DFT results

Calculations on chromium(II) orthosilicate (Fddd) (double counting: following, kelvin: 600) with PBEsol+DMFT at 600 K yield a magnetic-ion PDOS normalized to the total DOS at the poorer DMFT gap edge (0 when the gap is absent or determined by a wide band) of 82 % and a mean persistent Cr moment (DMFT) of 3.9 μ_B.
Calculations on O1-cobalt dioxide (u: 12.0, double counting: following, kelvin: 600) with PBEsol+DMFT at 600 K with U = 12 eV yield a magnetic-ion PDOS normalized to the total DOS at the poorer DMFT gap edge (0 when the gap is absent or determined by a wide band) of 0.0 %.
With PBEsol+DMFT at 600 K with a fixed double counting, we obtain for TiFeCoGe (R-3m) (double counting: fixed, kelvin: 600) a magnetic-ion PDOS normalized to the total DOS at the poorer DMFT gap edge (0 when the gap is absent or determined by a wide band) of 0.0 %.
With PBEsol+DMFT at 600 K, we obtain for Ca3MnO4 (P2/c) (double counting: following, kelvin: 600) a magnetic-ion PDOS normalized to the total DOS at the poorer DMFT gap edge (0 when the gap is absent or determined by a wide band) of 12 % and a mean persistent Mn moment (DMFT) of 4.9 μ_B.